With DFT-r2SCAN, we obtain for K_Mo in molybdenum (Mo) in Im-3m, No. 229 (remark: not checked against measurements) a solution energy of K relative to bulk K of 6.61 eV.
With r2SCAN+rVV10, we obtain for monolayer CuAlP2S6 in the CuInP2S6 structure (nonpolar reference, at the polar phase's lattice) (remark: not checked against measurements) a total-energy difference E_tot − E_tot(polar) of 169.10 meV per 10-atom cell.
Calculations on interstitial W in Mg3CdTe4 in P-43m (an ordered alloy, in the growth that favours it most, with chemical potentials relative to the elements of 0 eV for W) with r2SCAN+rVV10 with HSE06 band edges (remark: a lower state may be missing; not checked against measurements) yield a formation energy in the +2 charge state with the Fermi level at the valence band maximum of 2.83 eV, a formation energy in the +1 charge state with the Fermi level at the valence band maximum of 4.26 eV, a formation energy in the 0 charge state with the Fermi level at the valence band maximum of 6.04 eV, a formation energy in the -1 charge state with the Fermi level at the valence band maximum of 8.96 eV, a formation energy in the -2 charge state with the Fermi level at the valence band maximum of 11.75 eV and a defect formation enthalpy with the Fermi energy at midgap of 5.58 eV.
Calculations on the reactant complex (RC) of the protolysis WBr3F2(g) + HF(g) → WBr2F3(g) + HBr(g) (multiplicity: doublet) with PBE0-D3(BJ)//ωB97X-D3(BJ) (remark: not checked against measurements; strong spin-orbit coupling is left out) yield a ΔH_298 with respect to the isolated reactants of -41.5 kJ/mol.